Calculated properties

* NaCl-type HoN (100) on a tetragonal MnF2 (110) substrate: r2SCAN+rVV10 with HSE06 band edges (remark: 4f levels left out) valence offset (film less substrate) 3.92 eV, conduction offset (film less substrate) -0.07 eV
* tetragonal Th2N2Te (101) on top of t-ZrO2 (101): r2SCAN+rVV10 work of separation 0.90 J/m², shortest distance across 2.02 Å, interface dipole -1.63 eV
* film of cubic Laves phase ZrW2 (111) on tetragonal HgCdTe2 (001) [zincblende (100)]: r2SCAN+rVV10 with HSE06 band edges (remark: this method failed a lab check: a barrier's change between two metals on one substrate) electron barrier -0.34 eV, hole barrier 0.77 eV
* rutile-type RuO2 (100) on top of orthorhombic perovskite GdGaO3 (001): r2SCAN+rVV10 shortest distance across 1.89 Å, interface dipole 0.90 eV
* cubic InP (100) on a tetragonal InGaP2 (001) [zincblende (100)] substrate, fit 4: r2SCAN+rVV10 with HSE06 band edges (remark: not checked against measurements) valence offset (film less substrate) -0.03 eV, conduction offset (film less substrate) -0.43 eV
* cubic GaSb (110) on a tetragonal CuGaTe2 (110) substrate: r2SCAN+rVV10 (remark: this method missed its lab check) conduction offset (film less substrate) -0.17 eV
* film of Y3Au2 on ZnTe (110): r2SCAN with HSE06 band edges (remark: this method failed its lab check) electron barrier 0.72 eV, hole barrier 1.24 eV
* Fm-3m Rh2P(110) on Pnma Ca2GeO4(010): r2SCAN+rVV10 (remark: this method failed a lab check: work of separation) work of separation 1.01 J/m²
* cubic BP (110) on a hexagonal AcCl3 (11-20) substrate: r2SCAN+rVV10 with HSE06 band edges valence offset (film less substrate) 2.79 eV, conduction offset (film less substrate) -1.53 eV
* amorphous Sc0.7Ge0.3O1.65/GaN interface: r2SCAN with hybrid band edges (remark: a learned potential made the glass; this method failed a lab check: barrier for electrons) electron barrier 1.649 eV
* In(101) on ZnTiO3(0001) (ilmenite structure): r2SCAN+rVV10 with HSE06 band edges electron barrier 1.65 eV
* film of NbPd3 on AlN (000-1): r2SCAN interface energy 1.98 J/m²